First-principles data

r2SCAN+rVV10 predicts that the Nb(110) surface carrying 4.3 adsorbed sulfur atoms per nm², with no termination before adsorption (simulation cell with a 0.92 nm² cross-section parallel to the surface) (remark: from a provisional projection) has an avg. ICOHP (Nb–Nb back bonds, intact), before modification, surface Nb binding 1 added S of -2.13 eV and a mean ICOHP per intact Nb–Nb back bond in the modified surface, surface Nb carrying 1 added S of -2.03 eV.
rev-vdW-DF2 gives an ordered monolayer of the sulfonic acid C4H10O3S (R-SO3H → RSO3* + ½ H2, R = butyl) on clean Ir(111) single-crystal surface (3.93 molecules/nm², 1 per cell) (remark: this kind of calculation missed its lab check) a monolayer height, measured from the uncoated surface's highest atom to the molecules' highest atom with H omitted of 6.8 angstrom.
DFT-HSE06 gives a Si dangling bond (backed by two Si and one Ge, a model of the Pb1 centre) with added F near the interface of SiO2 on strained Si0.75Ge0.25(001), lattice-matched in-plane to Si (1.0 Å from interface 1 on the Si0.75Ge0.25 side) (remark: one site in one model; the site was built around H, so may be tight; a lower structure may be missing; not checked against measurements) an E_b(F) at constant q = 0 (vs. free F atom, E_b > 0 means bound) of 5.36 eV, a F binding energy E_b (free-atom reference, E_F at the Si0.75Ge0.25 VBM, positive = bound) of 5.36 eV, a F binding energy E_b (free-atom reference, positive if bound, E_F at Si0.75Ge0.25 midgap) of 5.36 eV and a F binding energy E_b (free-atom reference, positive if bound, E_F at the Si0.75Ge0.25 CBM) of 5.23 eV.
r2SCAN+rVV10 gives a (0001) slab in vacuum with 7 cation layers cleaved from bulk wurtzite AlN (space group P6_3mc) (2×2 lateral cell, 3 adsorbed OH⁻ on the positive polar face and 3 H⁺ on the negative one, 1 La on Al sites per 33 Å² in the first cation layer of the negative face) (remark: not checked against measurements; includes a lasting rearrangement of the host; sensitive to the arrangement of H) a Δ[E_vac(+P face) − E_vac(−P face)] on doping of 1.87 eV.